compound	system	functional	remark	result
free-standing (101) slab of tetragonal (P42/nmc) HfO₂ with 6 cation layers	indexed on a 3.6 × 3.6 × 5.2 Å cell, with 2 H2O taken up on each face, doped with 2 Gd for Hf and 1 O vacancy per 45 Å² cell, dopants in the second cation layer at the face with the lower vacuum level before doping	LDA on r2SCAN+rVV10 geometries	not checked against measurements; sensitive to the arrangement of H	ΔE_vac(doped) − ΔE_vac(undoped), both taken as the originally higher-E_vac face minus the originally lower one 1.06 eV
unsupported 6-cation-layer (001) slab cleaved from ferroelectric o-Hf₀.₅Zr₀.₅O₂ (Pca21)	polar axis c, Hf and Zr in alternate planes, 1×2 cell, with 2 × (OH⁻ added on the positive face and H⁺ added on the negative face), doped with 1 Ce for Hf per 53 Å² cell, dopants in the middle layers	PBEsol on r2SCAN+rVV10 geometries	not checked against measurements; sensitive to the arrangement of H; its sign can depend on which middle layer the dopants took	change in vacuum-level discontinuity on dopant incorporation (surface with positive polarization charge minus surface with negative polarization charge) 0.13 eV
unsupported 6-cation-layer (001) slab cleaved from ferroelectric o-Hf₀.₅Zr₀.₅O₂ (Pca21)	polar axis c, Hf and Zr in alternate planes, 1×2 cell, with 2 × (OH⁻ added on the positive face and H⁺ added on the negative face), doped with 1 N for O and 1 F for O per 53 Å² cell, dopants in the outermost cation layer at the polarization's positive face	PBEsol on r2SCAN+rVV10 geometries	not checked against measurements; includes a lasting rearrangement of the host; sensitive to the arrangement of H	change in vacuum-level discontinuity on dopant incorporation (surface with positive polarization charge minus surface with negative polarization charge) -0.51 eV
a free-standing (001) film of 6 cation layers cut from polar orthorhombic (Pca21) ZrO2	polar axis c, 1×2 cell, with 2 × (OH⁻ added on the positive face and H⁺ added on the negative face), doped with 2 Sc for Zr and 1 O vacancy per 53 Å² cell, dopants in the outermost cation layer at the polarization's negative face	r2SCAN on r2SCAN+rVV10 geometries	not checked against measurements; sensitive to the arrangement of H	change in vacuum-level discontinuity on dopant incorporation (surface with positive polarization charge minus surface with negative polarization charge) 0.05 eV
unsupported 6-cation-layer (111) slab cleaved from ferroelectric o-HfO₂ (Pca21)	polar axis c, with 1 × (OH⁻ added on the positive face and H⁺ added on the negative face), doped with 1 La for Hf and 1 interstitial H per 45 Å² cell, dopants in the outermost cation layer at the polarization's negative face	r2SCAN on r2SCAN+rVV10 geometries	not checked against measurements; sensitive to the arrangement of H	change in vacuum-level discontinuity on dopant incorporation (surface with positive polarization charge minus surface with negative polarization charge) 0.92 eV
unsupported 6-cation-layer (001) slab cleaved from ferroelectric o-ZrO₂ (Pca21)	polar axis c, 1×2 cell, with 2 × (OH⁻ added on the positive face and H⁺ added on the negative face), doped with 1 La for Zr and 1 interstitial H per 53 Å² cell, dopants in the outermost cation layer at the polarization's positive face	PBEsol on r2SCAN+rVV10 geometries	not checked against measurements; sensitive to the arrangement of H	change in vacuum-level discontinuity on dopant incorporation (surface with positive polarization charge minus surface with negative polarization charge) -0.31 eV
a free-standing (111) film of 6 cation layers cut from polar orthorhombic (Pca21) HfO2	polar axis c, 1×2 cell, with 2 × (OH⁻ added on the positive face and H⁺ added on the negative face), doped with 2 Al for Hf and 1 O vacancy per 90 Å² cell, dopants in the middle layers	PBEsol on r2SCAN+rVV10 geometries	not checked against measurements; sensitive to the arrangement of H; its sign can depend on which middle layer the dopants took	change in vacuum-level discontinuity on dopant incorporation (surface with positive polarization charge minus surface with negative polarization charge) 0.07 eV
unsupported 6-cation-layer (001) slab cleaved from ferroelectric o-ZrO₂ (Pca21)	polar axis c, 1×2 cell, with 2 × (OH⁻ added on the positive face and H⁺ added on the negative face), doped with 1 Ca for Zr and 1 O vacancy per 53 Å² cell, dopants in the outermost cation layer at the polarization's negative face	r2SCAN on r2SCAN+rVV10 geometries	not checked against measurements; includes a lasting rearrangement of the host; sensitive to the arrangement of H	change in vacuum-level discontinuity on dopant incorporation (surface with positive polarization charge minus surface with negative polarization charge) -0.90 eV
a free-standing (101) film of 6 cation layers cut from tetragonal (P42/nmc) ZrO2	indexed on a 3.6 × 3.6 × 5.2 Å cell, with 2 H2O taken up on each face, doped with 1 Sr for Zr and 1 O vacancy per 45 Å² cell, dopants in the second cation layer	r2SCAN on r2SCAN+rVV10 geometries	not checked against measurements; includes a lasting rearrangement of the host; sensitive to the arrangement of H	dopant-induced shift in the vacuum-level step ΔE_vac (dopant side minus far side) -0.85 eV
unsupported 6-cation-layer (001) slab cleaved from ferroelectric o-ZrO₂ (Pca21)	polar axis c, 1×2 cell, with 2 × (OH⁻ added on the positive face and H⁺ added on the negative face), doped with 1 Zn for Zr and 1 O vacancy per 53 Å² cell, dopants in the middle layers	PBEsol on r2SCAN+rVV10 geometries	not checked against measurements; the doped film is only metastable; includes a rearrangement of a face; sensitive to the arrangement of H; its sign can depend on which middle layer the dopants took	change in vacuum-level discontinuity on dopant incorporation (surface with positive polarization charge minus surface with negative polarization charge) -1.42 eV
unsupported 6-cation-layer (111) slab cleaved from ferroelectric o-ZrO₂ (Pca21)	polar axis c, with 1 × (OH⁻ added on the positive face and H⁺ added on the negative face), doped with 1 Si for Zr per 46 Å² cell, dopants in the outermost cation layer at the polarization's negative face	r2SCAN on r2SCAN+rVV10 geometries	not checked against measurements; includes a lasting rearrangement of the host; sensitive to the arrangement of H	change in vacuum-level discontinuity on dopant incorporation (surface with positive polarization charge minus surface with negative polarization charge) -0.80 eV
unsupported 6-cation-layer (001) slab cleaved from ferroelectric o-HfO₂ (Pca21)	polar axis c, 1×2 cell, with 2 × (OH⁻ added on the positive face and H⁺ added on the negative face), doped with 1 N for O and 1 F for O per 52 Å² cell, dopants in the outermost cation layer at the polarization's positive face	r2SCAN on r2SCAN+rVV10 geometries	not checked against measurements; includes a lasting rearrangement of the host; sensitive to the arrangement of H	change in vacuum-level discontinuity on dopant incorporation (surface with positive polarization charge minus surface with negative polarization charge) -0.56 eV
unsupported 6-cation-layer (001) slab cleaved from ferroelectric o-Hf₀.₅Zr₀.₅O₂ (Pca21)	polar axis c, Hf and Zr in alternate planes, 1×2 cell, with 2 × (OH⁻ added on the positive face and H⁺ added on the negative face), doped with 1 Ca for Hf and 1 O vacancy per 53 Å² cell, dopants in the middle layers	r2SCAN on r2SCAN+rVV10 geometries	not checked against measurements; includes a rearrangement of a face; sensitive to the arrangement of H; its sign can depend on which middle layer the dopants took	change in vacuum-level discontinuity on dopant incorporation (surface with positive polarization charge minus surface with negative polarization charge) -0.40 eV
a free-standing (001) film of 6 cation layers cut from polar orthorhombic (Pca21) ZrO2	polar axis c, 1×2 cell, with 2 × (OH⁻ added on the positive face and H⁺ added on the negative face), doped with 1 Y for Zr and 1 interstitial H per 53 Å² cell, dopants in the middle layers	r2SCAN+rVV10	not checked against measurements; sensitive to the arrangement of H; its sign can depend on which middle layer the dopants took	change in vacuum-level discontinuity on dopant incorporation (surface with positive polarization charge minus surface with negative polarization charge) -0.08 eV
unsupported 6-cation-layer (100) slab cleaved from ferroelectric o-Hf₀.₅Zr₀.₅O₂ (Pca21)	polar axis c, Hf and Zr in alternate planes, 1×2 cell, bare, doped with 2 Dy for Hf and 1 O vacancy per 51 Å² cell, dopants in the middle layers	r2SCAN on r2SCAN+rVV10 geometries	not checked against measurements; the doped film is only metastable; includes a rearrangement of a face; its sign can depend on which middle layer the dopants took	ΔE_vac(doped) − ΔE_vac(undoped), both taken as the originally higher-E_vac face minus the originally lower one -0.42 eV
a free-standing (001) film of 6 cation layers cut from polar orthorhombic (Pca21) ZrO2	polar axis c, 1×2 cell, with 2 × (OH⁻ added on the positive face and H⁺ added on the negative face), doped with 2 Ga for Zr and 1 O vacancy per 53 Å² cell, dopants in the middle layers	r2SCAN on r2SCAN+rVV10 geometries	not checked against measurements; the doped film is only metastable; includes a rearrangement of a face; sensitive to the arrangement of H; its sign can depend on which middle layer the dopants took	change in vacuum-level discontinuity on dopant incorporation (surface with positive polarization charge minus surface with negative polarization charge) -0.84 eV